Simulation summary

α-Al2O3 [R-3c], As at the Al position (As_Al), charge -1, spin 1/2, about C3 symmetry, nucleus: Al with 6 O at 1.89 to 1.95 Å, 3.11 Å from the atom with the most spin; hybrid DFT (HSE06) (remark: the isotropic part lacks core polarization); isotropic ²⁷Al HFCC -2.01 MHz; ²⁷Al anisotropic hyperfine constant b (A∥ = a + 2b) 0.58 MHz
wurtzite AlN, N self-interstitial (N_i), charge +1, spin 1, about Cs symmetry, nucleus: Al with 4 N at 1.87 to 1.90 Å, 4.46 Å from the atom with the most spin, mean of 2 alike; r²SCAN on HSE06 geometries (remark: the isotropic part lacks core polarization); isotropic ²⁷Al HFCC 3.54 MHz; ²⁷Al anisotropic hyperfine constant b (A∥ = a + 2b) 0.56 MHz